{"compound": "LiCaBN2", "space_group": "I-4m2", "method": "r2SCAN", "average electron effective mass [mₑ]": 0.54}
{"compound": "K3GaP2", "space_group": "C2/c", "method": "r2SCAN", "average electron effective mass [mₑ]": 0.35}
{"compound": "Li2KAsI6", "space_group": "R-3", "method": "PBEsol", "remark": "doubtful", "average electron effective mass [mₑ]": 1.95}
{"compound": "Rb2AgLuF6", "space_group": "Fm-3m", "method": "PBEsol", "average electron effective mass [mₑ]": 0.50}
{"compound": "GeSn2Zn3O6", "space_group": "P4mm", "system": "at 3 GPa", "method": "rev-vdW-DF2", "average electron effective mass [mₑ]": 0.71}
{"compound": "scheelite-type barium tungstate", "space_group": "I41/a", "system": "+6.75% shear, axes [001] and [110]", "method": "r2SCAN", "remark": "doubtful", "average electron effective mass [mₑ]": 1.74}
{"compound": "antifluorite dimagnesium carbide", "system": "-2.25% equibiaxial strain in (001)", "method": "TASK", "average electron effective mass [mₑ]": 0.25}
{"compound": "SrSiCl6", "space_group": "Fm-3m", "method": "PBEsol", "average electron effective mass [mₑ]": 0.47}
{"compound": "Ba2SrS3", "space_group": "P-3m1", "method": "MN15-L", "average electron effective mass [mₑ]": 0.45}
{"compound": "B1 aluminum nitride", "system": "uniaxial [110] strain of -1%", "method": "SCAN+rVV10", "remark": "doubtful", "average electron effective mass [mₑ]": 0.40}
{"compound": "Ga2Ge2O7", "space_group": "C2/c", "method": "LDA", "average electron effective mass [mₑ]": 0.30}
{"compound": "Hg3PI3", "space_group": "Pm", "system": "lattice parameters set to Hg3AsI3 values", "method": "WC", "average electron effective mass [mₑ]": 0.09}
{"compound": "carbon dioxide-III", "system": "P = 4 GPa", "method": "rev-vdW-DF2", "average electron effective mass [mₑ]": 1.31}
{"compound": "Y3LuS4Te2", "space_group": "P-1", "system": "43% unlike-species pairs, P-1 ordering", "method": "PBEsol", "remark": "doubtful", "average electron effective mass [mₑ]": 0.72}
{"compound": "ordered WS0.75Se1.25", "space_group": "Pm", "system": "(001)-plane biaxial strain: +1.6%, cell clamped out of plane", "method": "GFN1-xTB (tight binding)", "remark": "doubtful: it relaxed to a cell whose proportions differ from the given one's by over 8%", "average electron effective mass [mₑ]": 0.67}
{"compound": "ScFeO3", "space_group": "P4mm", "method": "MGGAC", "average electron effective mass [mₑ]": 4.10}